We ran MACE-MPA-0 (machine-learned potential) on Hf2AuAl3 (space group R-3m) (+2.4% biaxial strain in the (11-20) plane) and found that its volume is 18.0 Å³/atom. We ran rigid-ion Morse (force field) on ZrSi2O6 (space group C222) (under 6 GPa pressure) and found that its volume is 16.7 Å³/atom. When K3Ca2SbO6 (space group Fddd) (under uniaxial strain of -1.2% in the [010] direction) is calculated with DFT-PBEsol, the volume is 14.7 Å³/atom. When HfWO4 (space group I-4m2) is calculated with DFT-PBEsol, the volume is 12.4 Å³/atom.